{"formula": "hexagonal lanthanum oxide", "case": "substitutional Cr on the La site, spin magnetic moments of 1 and 0 μB in charge states +4 and +3, respectively", "xc": "hybrid DFT (HSE06)", "remark": "an unsure charge correction; the host itself traps this carrier about as well", "trap level Et − Ev (+4/+3) [eV]": 0.33, "trap depth Ec − Et (+4/+3) [eV]": 4.91}
{"formula": "bixbyite yttrium oxide", "case": "substitutional N on the O site next to substitutional Si on the Y site, global-minimum configuration found for each charge state", "xc": "DD-r²SCAN", "remark": "the supercell may bias an open shell's anisotropy; not checked against measurements", "min. slope of formation energy vs. (001) biaxial tensile strain across orientational variants of the defect, q = +1, EF = VBM [meV/%]": 77, "largest (most positive) strain derivative of the formation energy among defect orientations, (001) biaxial tension, charge state +1, Fermi level at the valence band maximum [meV/%]": 141, "lowest slope of formation energy vs. tensile strain among defect orientations, uniaxial stress along [110], charge +1, Fermi level at the valence band maximum [meV/%]": 9, "max. dE_f/dε over orientations (uniaxial stress ∥ [110], tensile ε > 0, q = +1, EF = E_VBM) [meV/%]": 73}
{"formula": "ScAl", "sg": "Pm-3m", "case": "Nb migration by the vacancy mechanism, on Sc's site, paired with a vacancy of Sc", "xc": "RPBE on r²SCAN geometries", "remark": "not checked against measurements; the whole cell distorts, so it may depend on the cell's size; activation energies built on it missed their lab check", "3D migration barrier [eV]": 1.47, "highest saddle-point energy for solute jumps, relative to the most stable solute–vacancy pair [eV]": 1.47}
{"formula": "additional C atom in a-TaC", "case": "no ZPVE, mean of per-cell values", "xc": "RPBE on rescaled r²SCAN geometries", "remark": "not checked against measurements; a cell of the glass isn't fully settled; the settled glass's own saddles weren't calculated, which makes the barrier unsure; the chain of hops may not join up in DFT; exchange with the host's own atoms wasn't searched, and may be easier; for H in metallic glasses such barriers are mostly above the measured ones; a learned potential made the glass", "apparent activation energy of permeation per atom, diamond reference [eV]": 2.66}
{"formula": "diamond-cubic germanium", "sg": "Fd-3m", "case": "As substitutional next to a single vacancy, at the measured lattice, charge 0, spin 1/2, about Cs symmetry, nucleus: Ge with 4 Ge at 2.44 to 2.49 Å, 5.85 Å from the atom with the most spin, mean of 2 alike", "xc": "hybrid DFT (HSE06)", "remark": "probably depends on the cell's size; sensitive to the k-mesh; rough, as it's sensitive to the k-mesh; the isotropic part lacks core polarization", "⁷³Ge A-tensor principal component with the smallest absolute value [MHz]": -7.17, "⁷³Ge principal hyperfine coupling constant of intermediate magnitude [MHz]": -7.43, "principal component of A(⁷³Ge) with the largest absolute value [MHz]": -14.0}
{"formula": "In-Ga-Zn oxide (amorphous, 4:2:3 metal atomic ratio)", "case": "In atom (bonded to 4 O; 3.45 Å from the defect) at an O vacancy (charge +2; the missing O was bonded to 2 In, 1 Ga and 1 Zn; nearest metals In at 2.1 Å, Zn at 2.3 Å, Ga at 2.5 Å, In at 2.7 Å and In at 3.4 Å)", "xc": "DFT (r2SCAN)", "remark": "such values missed their lab check, which had only other elements; a learned potential made the glass", "¹¹⁵In quadrupolar coupling constant C_Q [MHz]": -116, "EFG tensor asymmetry": 0.74}
{"formula": "ZnInGaO4", "sg": "R3m", "case": "Er on Ga's site, ordered model, neutral", "xc": "HSE06 (partly with r²SCAN force constants) + T-matrix", "remark": "not checked against measurements; the real, disordered material conducts heat much less well", "lowest phonon resonance frequency (sharp or broad resonance) in the scattering phase shifts [THz]": 3.6}
{"formula": "α-cristobalite SiO₂(101) with a single-silanol density of 4.9 nm⁻²", "case": "band of the bend of OH bonded to Si (mixed with the Si-O stretch of OH bonded to Si; one mode per cell) at the reacting site after the step O-H* + Ir(MeCp)(chd) → O-Ir(chd)* + MeCpH (chd = 1,3-cyclohexadiene), slab model with a cell area of 1.6 nm²", "xc": "DFT-PBEsol", "remark": "not checked against measurements; the product may have lower forms", "infrared intensity I⊥ (per cell, field perpendicular to the surface plane) [km/mol]": 53}